Computed values

According to r2SCAN ΔSCF on r2SCAN+rVV10 geometries, an O atom (in Cl2MoO2; bonded to Mo) of reacted MoO2Cl2 (turned into Cl3MoO2 (with Cl from the slab, on Si)) on Si0.5Ge0.5(100)-2×1 with 1 ML of Cl (one on every dimer atom) (coverage 0.82 per nm²) (remark: not checked against measurements; one random arrangement of the alloy; other products may be lower) has an initial-state part of the O 1s shift (relative to O bonded to Mo in gaseous MoO2Cl2) of 0.94 eV. According to r2SCAN ΔSCF on r2SCAN+rVV10 geometries, an O atom (bonded to O, and to Hf of the surface) of intact adsorbed O3 on fluorinated monoclinic HfO2(-111), with 18.3 F per nm² (coverage 0.76 per nm²) (remark: its lab check passed, but had no case like this; the surface is metastable, as it has a lower form) has an initial-state part of the O 1s shift (relative to the substrate's own line) of 2.78 eV. According to r2SCAN ΔSCF on r2SCAN+rVV10 geometries, an O atom (bonded to C; one of 3 alike) of intact adsorbed dicobalt hexacarbonyl tert-butylacetylene on pristine (-111) facet of m-ZrO2 (coverage 0.75 per nm²) (remark: its lab check passed, but had no case like this; at best metastable, as a reacted form is lower) has an initial-state part of the O 1s shift (relative to the substrate's own line) of 2.17 eV. According to PBEsol ΔSCF on HSE06 geometries, an O atom (bonded to 2 Si at 1.61 Å with an angle of 128°; 2.3 Å from the defect's centre; 0.1 Å into the amorphous SiO2 from the interface) at a regular Si-Si bond with added Cl (charge 0; spin moment 1 μB; 1.0 Å into the Si from the interface) in a stack of SiO2/Si(001) (model 2) (remark: atoms' shifts narrowly missed their lab check; one small model of the interface; the named bond stays whole, and another breaks) has an initial-state part of the O 1s shift (relative to the same atom without the defect) of 0.10 eV and a final-state (screening) part of the O 1s shift (relative to the same atom without the defect) of 0.06 eV.